First-principles data

Ti at the Σ5 [001] symmetric tilt grain boundary with (210) boundary plane in fcc Cu, solute coverage of 1.17 nm⁻² | DFT (r2SCAN) (remark: this method missed its lab check) | segregation energy at the most favorable segregation site, referenced to the lowest-energy bulk Cu site (negative means segregation is favorable) -0.39 eV